{"compound": "As3Ga4In3P4", "space_group": "No. 160", "system": "Sb-on-P substitution (SbP) (next to 4 In), sublattice concentration 1/12", "method": "DFT-HSE06", "remark": "doubtful: it includes the strain energy of another functional's geometry", "ΔE_sub [eV]": 0.80}
{"compound": "Hf2S4Te2V", "system": "2D form", "method": "DFT-HSE06", "remark": "doubtful", "vacuum work function [eV]": 6.17}
{"compound": "Pd2AuSn4", "space_group": "R-3m", "method": "DFT-PBEsol", "remark": "without LO-TO splitting", "ω_max(Γ) [1/cm]": 180}
{"compound": "Ga2MgSe2Te2", "space_group": "No. 1", "system": "Cu-on-Mg substitution (CuMg), sublattice concentration 1/5", "method": "rev-vdW-DF2", "calculated largest energy gap near the Fermi level [eV]": 1.216, "calculated occupied-unoccupied gap [eV]": 0.000}